At the PBE0-D3(BJ)/SMD//B3LYP-D4 level, the aqueous cleavage of the Sn-O bond of Sn(OH)3-OGa(OH)2(H2O) (a cluster model of an oxide of In, Ga, Zn or Sn, such as IGZO or ITO) by H3PO4 (3 additional explicit H₂O, etchant at 1 mol L⁻¹, path starting with binding of the new group at the metal center) (remark: this method missed its lab check; includes the metal's uptake of water; the metal may hold too few waters; forms with a further bridge, which can be much lower, were left out) shows a Gibbs energy of the third intermediate relative to the separated reactants (with the bond whole and a new group other than water on the metal, 25 °C) of -85.8 kJ/mol and a Gibbs energy of the product complex relative to the separated reactants (25 °C) of -47.3 kJ/mol.
According to ωB97M-V/C-PCM//B3LYP-D4, aqueous-phase Si-N cleavage by HF + H$_{3}$PO$_{4}$ in Si(NHSiH$_{3}$)$_{2}$F-NHSiH$_{3}$ (SiN cluster model) (3 additional explicit water molecules, 1 M preassociated etchant, associative pathway) (remark: this method missed its lab check) has a Gibbs energy of the third intermediate relative to the separated reactants (adduct, 25 °C) of -14.0 kJ/mol, a Gibbs energy of the fourth transition state relative to the separated reactants (2 H transfers, 25 °C) of 2.9 kJ/mol, a Gibbs energy of the fourth intermediate relative to the separated reactants (adduct, 25 °C) of -40.0 kJ/mol, a Gibbs energy of the fifth transition state relative to the separated reactants (Si-N breaks, 25 °C) of -3.8 kJ/mol and a Gibbs energy of the product complex relative to the separated reactants (25 °C) of -41.7 kJ/mol.
At the ωB97M-V/C-PCM//B3LYP-D4 level, the rupture of the Si–N linkage of Si(NH$_{2}$)F$_{2}$–NHSiH$_{3}$ (a molecular model of silicon nitride) on reaction with the F⁻ ion in water (associative pathway, 3 additional explicit waters, etchant concentration 1 mol/L) (remark: this method missed its lab check) shows a Gibbs energy of the third intermediate relative to the separated reactants (adduct, 25 °C) of -18.9 kJ/mol, a Gibbs energy of the fourth transition state relative to the separated reactants (Si-F forms, 25 °C) of 20.9 kJ/mol, a Gibbs energy of the fourth intermediate relative to the separated reactants (adduct, 25 °C) of -18.7 kJ/mol, a Gibbs energy of the fifth intermediate relative to the separated reactants (adduct, 25 °C) of 7.4 kJ/mol, a Gibbs energy of the sixth transition state relative to the separated reactants (H transfer, 25 °C) of 13.4 kJ/mol and a Gibbs energy of the sixth intermediate relative to the separated reactants (adduct, 25 °C) of 9.1 kJ/mol.
According to r2SCAN-D4/SMD//B3LYP-D4, the aqueous cleavage of the Si-O bond of Si(CH(CH3)2)(OH)2-OSiH3 (a cluster model of a low-k film or a silane's monolayer) by HF with H3O⁺ (3 additional explicit water molecules, 1 M preassociated etchant, associative pathway) (remark: this method missed its lab check) has a Gibbs energy of the third intermediate relative to the separated reactants (adduct, 25 °C) of 47.6 kJ/mol and a Gibbs energy of the product complex relative to the separated reactants (25 °C) of 10.1 kJ/mol.
According to ωB97M-V/SMD//B3LYP-D4, the rupture of the Si–N bond of SiF$_{3}$-NHSiH$_{3}$ (a molecular model of silicon nitride) by a water molecule aided by the H$_{2}$PO$_{4}$⁻ anion under aqueous conditions (associative pathway, 3 additional explicit waters, etchant concentration 1 mol/L) (remark: this method missed its lab check) has a Gibbs energy of the third intermediate relative to the separated reactants (adduct, 25 °C) of -31.5 kJ/mol, a Gibbs energy of the fourth intermediate relative to the separated reactants (adduct, 25 °C) of -44.2 kJ/mol, a Gibbs energy of the fifth transition state relative to the separated reactants (Si-O breaks, 25 °C) of 4.5 kJ/mol, a Gibbs energy of the fifth intermediate relative to the separated reactants (adduct, 25 °C) of -18.3 kJ/mol, a Gibbs energy of the sixth transition state relative to the separated reactants (Si-O forms, 25 °C) of -0.6 kJ/mol and a Gibbs energy of the sixth intermediate relative to the separated reactants (adduct, 25 °C) of -27.0 kJ/mol.
At the ωB97M-V/SMD//B3LYP-D4 level, the Si(NH$_{2}$)$_{2}$(OH)-NHSiH$_{3}$ + NH$_{4}$⁺/HF$_{2}$⁻ reaction in water (Si–N cleavage, silicon nitride cluster model) (3 additional explicit water molecules, 1 M preassociated etchant, associative pathway) (remark: this method missed its lab check) shows a Gibbs energy of the third intermediate relative to the separated reactants (adduct, 25 °C) of -47.6 kJ/mol, a Gibbs energy of the fourth transition state relative to the separated reactants (H transfer, 25 °C) of -21.2 kJ/mol, a Gibbs energy of the fourth intermediate relative to the separated reactants (adduct, 25 °C) of -22.7 kJ/mol, a Gibbs energy of the fifth transition state relative to the separated reactants (H transfer, 25 °C) of -14.2 kJ/mol, a Gibbs energy of the fifth intermediate relative to the separated reactants (adduct, 25 °C) of -16.7 kJ/mol and a Gibbs energy of the sixth transition state relative to the separated reactants (Si-N breaks, 25 °C) of -6.5 kJ/mol.
At the LC-ωPBE-D3(BJ)/SMD//B3LYP-D4 level, the aqueous cleavage of the Si-O bond of SiF3-OB(OH)3⁻ (a cluster model of borosilicate glass) by acid hydrolysis with H3O⁺ (associative pathway, 3 additional explicit waters, etchant concentration 1 mol/L) (remark: this method missed its lab check) shows a Gibbs energy of the third intermediate relative to the separated reactants (adduct, 25 °C) of 2.0 kJ/mol, a Gibbs energy of the fourth transition state relative to the separated reactants (Si-O breaks, 25 °C) of 16.3 kJ/mol and a Gibbs energy of the product complex relative to the separated reactants (25 °C) of 1.2 kJ/mol.
According to ωB97M-V/C-PCM//B3LYP-D4, the aqueous cleavage of the Si-O bond of SiF3-OAs(OH)2 (a cluster model of arsenic-doped oxide) by F⁻ (associative pathway, 3 additional explicit waters, etchant concentration 1 mol/L) (remark: this method missed its lab check) has a Gibbs energy of the third intermediate relative to the separated reactants (adduct, 25 °C) of -20.7 kJ/mol, a Gibbs energy of the fourth transition state relative to the separated reactants (Si-O breaks, 25 °C) of -21.9 kJ/mol and a Gibbs energy of the product complex relative to the separated reactants (25 °C) of -37.2 kJ/mol.